Calculated properties

crystal & space group & system & method & remark & result & measured \\
\hline
CuF3 & P6_322 & (10-10)-plane biaxial strain: -1% & r2SCAN meta-GGA & - & cell length c 4.409 angstrom; calculated density 4.765 g/cc; average nearest-neighbor distance ⟨dNN⟩ 1.873 angstrom; minimum distance from F to its nearest neighbors 1.871 angstrom; longest F bond length in the first coordination shell 1.882 angstrom; out-of-plane strain ε⊥ for the (10-10) orientation 0.959 % & - \\
CaC2-type BaO2 & - & - & r2SCAN meta-GGA & doubtful: two programs disagree under PBEsol & cell length c 6.857 angstrom; minimum distance from Ba to its nearest neighbors 2.688 angstrom & a = 3.816, c = 6.851 Å (C11, tetragonal) \\